With PBEsol, we obtain for a neutral platinum-site vacancy (VPt) (next to 3 Ge and 10 Pt) in GePt5 (C2/m) (36-atom host supercell) a D(E) averaged from about 0.4 eV below to about 0.4 eV above EF of 0.786 states/eV per atom.

Calculations on a neutral oxygen-site vacancy (VO) (site 4 of 4) in Mn3O8Te (P2) (24-atom host supercell) with r²SCAN+rVV10 (remark: doubtful: the cell's symmetry or starting geometry may have kept it from a lower structure) yield a D(E) averaged from about 0.4 eV below to about 0.4 eV above EF of 0.188 states/eV per atom, a spin polarization P close to the Fermi level of 66.66 %, a cell spin magnetic moment of 20.01 Bohr magnetons and a largest local spin magnetic moment μ_spin of 3.442 Bohr magnetons.

With HSE06, we obtain for a neutral platinum antisite on the aluminum site (PtAl) in Al2Ba2CaPt7 (R-3m) (48-atom host supercell) a D(E) averaged from about 0.4 eV below to about 0.4 eV above EF of 0.314 states/eV per atom.

With HSEsol, we obtain for an iridium-for-vanadium substitution (Ir_V) in trirutile O6V2W (1 in every 8 substituted) a D(E) averaged from about 0.4 eV below to about 0.4 eV above EF of 0.001 states/eV per atom, a cell spin magnetic moment of 14 Bohr magnetons and a largest local spin magnetic moment μ_spin of 1.637 Bohr magnetons.

Calculations on a neutral indium antisite on the aluminum site (InAl) (site 3 of 3) in Al5In (P4/mmm) (54-atom host supercell) with mTASK (remark: doubtful) yield a D(E) averaged from about 0.4 eV below to about 0.4 eV above EF of 0.329 states/eV per atom.

Calculations on a neutral nickel antisite on the ruthenium site (NiRu) in AlCoNiRu (I-4m2) (32-atom host supercell) with PBEsol yield a D(E) averaged from about 0.4 eV below to about 0.4 eV above EF of 1.176 states/eV per atom, a spin polarization P close to the Fermi level of -24.41 %, a cell spin magnetic moment of 18.49 Bohr magnetons and a largest local spin magnetic moment μ_spin of 1.409 Bohr magnetons.

With vdW-DF-C09, we obtain for the neutral hydrogen interstitial (H_i) in Fe5Ga7Sc (Imm2) (26-atom host supercell) a D(E) averaged from about 0.4 eV below to about 0.4 eV above EF of 0.620 states/eV per atom, a spin polarization P close to the Fermi level of -22.90 %, a cell spin magnetic moment of 17.91 Bohr magnetons and a largest local spin magnetic moment μ_spin of 2.211 Bohr magnetons.

With PBEsol, we obtain for Mg4NSb2 (I4/mmm) a D(E) averaged from about 0.4 eV below to about 0.4 eV above EF of 0.380 states/eV per atom.

With PBEsol, we obtain for Mg7P2Sc7Se12 (R3) (short dopant–dopant distance) a D(E) averaged from about 0.4 eV below to about 0.4 eV above EF of 0.480 states/eV per atom.

Calculations on Fe2Pt3W (P4/mmm) with PBEsol yield a D(E) averaged from about 0.4 eV below to about 0.4 eV above EF of 0.737 states/eV per atom, a spin polarization P close to the Fermi level of -24.25 % and a largest local spin magnetic moment μ_spin of 2.891 Bohr magnetons.

With HSE06, we obtain for Ag6InSb (P-6m2) a D(E) averaged from about 0.4 eV below to about 0.4 eV above EF of 0.225 states/eV per atom.

With TM, we obtain for Ag3Br2Cl3 (Cm) a D(E) averaged from about 0.4 eV below to about 0.4 eV above EF of 0.413 states/eV per atom.

With PBEsol, we obtain for AgAu2CoIn (P3m1) a D(E) averaged from about 0.4 eV below to about 0.4 eV above EF of 0.817 states/eV per atom, a spin polarization P close to the Fermi level of -51.45 % and a largest local spin magnetic moment μ_spin of 1.387 Bohr magnetons.

With HSE06, we obtain for a neutral ytterbium-site vacancy (VYb) (14-fold site) in CdCu2Yb5 (I4/mcm) (32-atom host supercell) (remark: doubtful) a D(E) averaged from about 0.4 eV below to about 0.4 eV above EF of 0.495 states/eV per atom.

With HSE06, we obtain for Al3RhRu2 (P4/mmm) a D(E) averaged from about 0.4 eV below to about 0.4 eV above EF of 0.418 states/eV per atom.

Calculations on Ga substituting for Rh in Rh3Se8 (R-3) (1 in 9) with r²SCAN+rVV10 yield a D(E) averaged from about 0.4 eV below to about 0.4 eV above EF of 0.352 states/eV per atom.

Calculations on Bi substituting for Ti in Sr3Ti2RhO9 (P-3m1) (1 in 6) with PBEsol yield a D(E) averaged from about 0.4 eV below to about 0.4 eV above EF of 0.274 states/eV per atom, a spin polarization P close to the Fermi level of -25.71 %, a cell spin magnetic moment of 1.965 Bohr magnetons and a largest local spin magnetic moment μ_spin of 0.344 Bohr magnetons.

Calculations on an antimony-for-titanium substitution (SbTi) in HfS2Se2Ti (P2/m) (1 in every 4 substituted) with rev-vdW-DF2 yield a D(E) averaged from about 0.4 eV below to about 0.4 eV above EF of 0.261 states/eV per atom.

Calculations on a phosphorus-for-silicon substitution (PSi) (site 2 of 2) in BaMg2Si2Sr (P4mm) (1 in every 16 substituted) with PBEsol (remark: doubtful) yield a D(E) averaged from about 0.4 eV below to about 0.4 eV above EF of 0.269 states/eV per atom.

With r²SCAN+SOC, we obtain for hexagonal yttrium disilicide a D(E) averaged from about 0.4 eV below to about 0.4 eV above EF of 0.508 states/eV per atom.

With HSE06, we obtain for a neutral C interstitial in Si2C (P2/m) (24-atom cell) a D(E) averaged from about 0.4 eV below to about 0.4 eV above EF of 0.112 states/eV per atom.

With r2SCAN, we obtain for a neutral indium-site vacancy (VIn) in In2La2OSc2 (I4/mmm) (35-atom host supercell) a D(E) averaged from about 0.4 eV below to about 0.4 eV above EF of 0.736 states/eV per atom.

With PBEsol, we obtain for Co5Fe3 (P4mm) a D(E) averaged from about 0.4 eV below to about 0.4 eV above EF of 0.995 states/eV per atom, a spin polarization P close to the Fermi level of -61.78 % and a largest local spin magnetic moment μ_spin of 2.710 Bohr magnetons.

Calculations on a neutral Sc interstitial in Sc2C (R-3m) (36-atom cell) with HSE06 yield a D(E) averaged from about 0.4 eV below to about 0.4 eV above EF of 0.374 states/eV per atom.

Calculations on Pd3Se4 (P-1) with HSE06 yield a D(E) averaged from about 0.4 eV below to about 0.4 eV above EF of 0.369 states/eV per atom.

Calculations on a neutral iridium-site vacancy (VIr) (site 2 of 2) in Ir2PbY5 (Fmmm) (32-atom host supercell) with OFR2 yield a D(E) averaged from about 0.4 eV below to about 0.4 eV above EF of 0.964 states/eV per atom.

With BEEF-vdW, we obtain for ordered Sr0.25Ca0.75Zn2 (Cm) a D(E) averaged from about 0.4 eV below to about 0.4 eV above EF of 0.554 states/eV per atom.

With MS0, we obtain for ordered Zr0.75Ti0.25N (Cmmm) a D(E) averaged from about 0.4 eV below to about 0.4 eV above EF of 0.360 states/eV per atom.

With BEEF-vdW, we obtain for a beryllium-for-germanium substitution (BeGe) in Ge3Hf5 (P63/mcm) (1 in every 12 substituted) a D(E) averaged from about 0.4 eV below to about 0.4 eV above EF of 0.505 states/eV per atom.

Calculations on a chromium-for-iron substitution (CrFe) in FeMn3P2 (Pm) (1 in every 4 substituted) with r²SCAN+rVV10 (remark: doubtful: the run may have ended in a false, metastable or unconverged electronic or spin state) yield a D(E) averaged from about 0.4 eV below to about 0.4 eV above EF of 0.626 states/eV per atom, a spin polarization P close to the Fermi level of 1.18 % and a cell spin magnetic moment of 9.662 Bohr magnetons.

With v2-sregTM, we obtain for Mo3Te8V (Pmm2) a D(E) averaged from about 0.4 eV below to about 0.4 eV above EF of 0.376 states/eV per atom, a spin polarization P close to the Fermi level of -12.30 % and a largest local spin magnetic moment μ_spin of 0.905 Bohr magnetons.

Calculations on a silicon-for-palladium substitution (SiPd) (site 1 of 2) in D022 NbPd3 (6.67% Si substitution) with HSE06 yield a D(E) averaged from about 0.4 eV below to about 0.4 eV above EF of 0.424 states/eV per atom.